Formula  Space group  Case  Theory  Remark  Result  experiment
Y2TeS  R3m  -  DFT (r2SCAN)  -  density ρ 5.603 g/cc; mean NN distance 2.835 Å; lattice parameter along the a axis 4.030 Å; unit-cell parameter c 21.33 Å; shortest Y nearest-neighbor distance 2.721 Å  -
BaMgAsO4F  #15  -  hybrid DFT (HSE06)  -  density ρ 4.677 g/cc; mean NN distance 1.868 Å; lattice parameter along the a axis 7.082 Å; unit-cell parameter b 9.443 Å; unit-cell parameter c 7.311 Å; conventional-cell β 111.8 degrees  -
ordered Cd0.75Hg0.25S  #221  -  DFT (r2SCAN)  -  density ρ 6.753 g/cc; mean NN distance 2.736 Å; lattice parameter along the a axis 5.471 Å; average of the 6 shortest interatomic distances from the S site 2.736 Å  -
Mg2Hg2S3Se  #166  -  DFT (r2SCAN)  -  density ρ 6.456 g/cc; mean NN distance 2.694 Å; lattice parameter along the a axis 3.822 Å; unit-cell parameter c 38.11 Å; average of the 6 shortest interatomic distances from the Hg site 2.802 Å  -
ordered Si0.5Sn0.5  #194  -  DFT (r2SCAN)  -  density ρ 5.418 g/cc; mean NN distance 2.828 Å; lattice parameter along the a axis 3.875 Å; unit-cell parameter c 6.920 Å; shortest Sn nearest-neighbor distance 2.828 Å  -
Rh7Ag intermetallic  #225  -2.4% biaxial strain in the (001) plane  DFT (r2SCAN)  -  density ρ 12.46 g/cc; mean NN distance 2.647 Å; shortest bond length from Rh to its first coordination sphere 2.647 Å; d_max from Rh to its first coordination shell 2.717 Å; ε_zz (z normal to the (001) plane) 2.700 %  -
zirconium molybdenum carbide Zr2MoC2  #187  -  DFT (r2SCAN)  -  density ρ 6.925 g/cc; mean NN distance 2.213 Å; lattice parameter along the a axis 3.273 Å; unit-cell parameter c 15.64 Å; average distance from the Zr site to the atoms in its nearest-neighbour shell 2.329 Å  -
ZrFePd2 intermetallic  #139  -  DFT (r2SCAN)  -  density ρ 9.477 g/cc; mean NN distance 2.814 Å; lattice parameter along the a axis 3.982 Å; unit-cell parameter c 7.955 Å; average of the 12 shortest interatomic distances from the Zr site 2.815 Å  -
Sn2BeCd3Se6  P3m1  -  hybrid DFT (HSE06)  -  density ρ 4.977 g/cc; mean NN distance 2.581 Å; lattice parameter along the a axis 4.186 Å; unit-cell parameter c 23.25 Å; average of the 4 shortest interatomic distances from the Sn site 2.927 Å  -
MoMnCrO6  P312  -  DFT (r2SCAN)  not the ground state  density ρ 5.547 g/cc; mean NN distance 1.948 Å; lattice parameter along the a axis 4.888 Å; unit-cell parameter c 4.324 Å; average of the 6 shortest interatomic distances from the Mo site 1.954 Å  -
In4AlP3As2  #119  -  DFT (r2SCAN)  -  density ρ 4.722 g/cc; mean NN distance 2.533 Å; lattice parameter along the a axis 4.173 Å; unit-cell parameter c 29.44 Å; average of the 4 shortest interatomic distances from the As site 2.552 Å  -
platinum sulfide PtS2  #186  -  r2SCAN+rVV10  -  density ρ 7.424 g/cc; mean NN distance 2.388 Å; lattice parameter along the a axis 3.540 Å; unit-cell parameter c 10.68 Å; average of the 6 shortest interatomic distances from the Pt site 2.389 Å  PtS2 (CdI2 type, P-3m1): density = 7.7 g/cm³ (single crystal, slightly Pt-deficient, hydrostatic weighing)
BaSrSnS4  I4mm  -  hybrid DFT (HSE06)  -  density ρ 4.163 g/cc; mean NN distance 2.635 Å; lattice parameter along the a axis 4.985 Å; unit-cell parameter c 15.15 Å; average of the 6 shortest interatomic distances from the Sn site 2.501 Å  -
Ti4IrAu intermetallic  #123  -  DFT (r2SCAN)  -  density ρ 9.924 g/cc; mean NN distance 2.748 Å; lattice parameter along the a axis 3.039 Å; unit-cell parameter c 10.52 Å; average of the 8 shortest interatomic distances from the Ir site 2.686 Å  -
gadolinium niobium sulfide GdNbS4  #15  -  DFT-PBEsol  -  density ρ 4.967 g/cc; mean NN distance 2.440 Å; lattice parameter along the a axis 7.718 Å; unit-cell parameter b 13.33 Å; unit-cell parameter c 6.084 Å; conventional-cell β 126.1 degrees  -
SiS2  #12  -  DFT-PBEsol  -  density ρ 3.026 g/cc; mean NN distance 2.254 Å; lattice parameter along the a axis 15.94 Å; unit-cell parameter b 3.297 Å; unit-cell parameter c 5.802 Å; conventional-cell β 95.29 degrees  SiS2 (Ibam): density = 2020 kg/m³ (298 K)